| Compound | System | Method | Remark | Result |
|---|---|---|---|---|
| a free-standing (10-10) film of 5 cation layers cut from wurtzite (P63mc) ZnO | bare | r2SCAN on r2SCAN+rVV10 geometries | not checked against measurements | surface energy per unit area (mean of both faces) 1.12 J m-2; E − E_bulk(wurtzite, P63mc) 234.4 meV per cation; unsigned vacuum potential jump ΔV_vac between opposite faces 0.01 eV |
| vacuum-separated ZrO2 (100) slab containing 6 cation layers and constructed from the monoclinic structure (space group P21/c) | HCl uptake: 1 per 28 Å² per face | PBEsol on r2SCAN+rVV10 geometries | not checked against measurements | surface energy per unit area (mean of both faces, relative to the crystal and free HCl at 0 K) 0.56 J m-2; total energy referenced to the bulk monoclinic (P21/c) crystal and isolated HCl molecules at T = 0 K 162.1 meV per cation; integral adsorption energy per HCl, starting from the uncovered film (negative for exothermic uptake) -1.788 eV |